DFT results

With GGA-PBEsol, we obtain for ZnWN2 (11-20) [P63/mmc] (5.8 Å film) a CBM depth below vacuum of 3.9 eV.
With GGA-PBEsol, we obtain for KFeMo2O8 (10-10) [P-3m1] (14.8 Å film) a CBM depth below vacuum of 5.3 eV.
With HSEsol, we obtain for a (110) slab of stetindite (CeSiO4) (4.9 Å film) a CBM depth below vacuum of 5.0 eV.
Calculations on an isolated sheet of SiSSe [P21/c] (3 layers) with LDA (remark: doubtful: the cell may not be fully relaxed) yield a CBM depth below vacuum of 3.4 eV.
With HSEsol, we obtain for the (100) surface of CsPb2Cl5 [Immm] (8.7 Å film) a CBM depth below vacuum of 2.8 eV.
With r2SCAN+D3(BJ)-ATM, we obtain for the (110) surface of CdHg2Se2Te [Cmc21] (13.2 Å film) a CBM depth below vacuum of 4.6 eV.
With r²SCAN, we obtain for the (10-10) surface of FrRb2Br3 [P-3m1] (12.8 Å film) a CBM depth below vacuum of 1.5 eV.
With HSE, we obtain for a sheet of GeGaSbSe (remark: doubtful) a CBM depth below vacuum of 3.9 eV.
Calculations on Cs2SeCl6 (110) [Fm-3m] (3.6 Å film) with HSE12s yield a CBM depth below vacuum of 3.3 eV.
With HSE, we obtain for InGa2P3 (100) [C2/m] (6.0 Å film) a CBM depth below vacuum of 3.8 eV.
Calculations on RbCl2 (100) [I4/mmm] (4.5 Å film) with TASK yield a CBM depth below vacuum of 3.3 eV.
Calculations on In2Te (0001) [P-3m1] (5.5 Å film) with MGGAC yield a CBM depth below vacuum of 3.6 eV.
Calculations on Rb2MgZn2Se4 (010) [C2/m] (6.0 Å film) with HSE yield a CBM depth below vacuum of 2.6 eV.
Calculations on the (100) surface of Zn4STe3 [I-42m] (5.9 Å film) with PBEsol+D3 yield a CBM depth below vacuum of 4.2 eV.
Calculations on the (110) surface of chalcopyrite AgGaS2 [I-42d] (4.0 Å film) with LDA yield a CBM depth below vacuum of 4.1 eV.
With N12, we obtain for MoZnInF6 (11-20) [P312] (11.0 Å film) a CBM depth below vacuum of 3.5 eV.
With r²SCAN, we obtain for the (110) surface of GaAl2P3 [C2221] (15.5 Å film) a CBM depth below vacuum of 4.5 eV.
Calculations on an isolated sheet of BiInSb2Te6 [Pm] (2 layers) with rev-vdW-DF2 (remark: doubtful) yield a CBM depth below vacuum of 5.0 eV.
With LDA, we obtain for GaAl2PSb2 (010) [Cm] (10.5 Å film) a CBM depth below vacuum of 4.3 eV.
Calculations on an isolated sheet of CoS2O6F2 [P-3] (2 layers) with rVV10 yield a CBM depth below vacuum of 5.8 eV.
Calculations on an isolated sheet of ZrW2O8 [P-3m1] (1 layer) with HSE12s+SOC yield a CBM depth below vacuum of 5.3 eV.
Calculations on K2HgTe2 (110) [C2/m] (14.6 Å film) with MS-PBEl yield a CBM depth below vacuum of 1.4 eV.
With GGA-PBEsol, we obtain for SrCO3 (010) [P21/m] (5.1 Å film) a CBM depth below vacuum of 2.1 eV.
With r2SCAN+D3(BJ)-ATM, we obtain for B3N2P (100) [I-4m2] (8.3 Å film) a CBM depth below vacuum of 4.3 eV.